1. a single Ir adatom at a B step (with a triangular microfacet), with Mg in every second site of its edge, of Ir(111): DFT-PBEsol (remark: the adatom is metastable, as it's lower once it enters or rearranges the surface; the added element's arrangement is assumed) total-energy difference, adatom at the base of the step minus adatom on the terrace -1.086 eV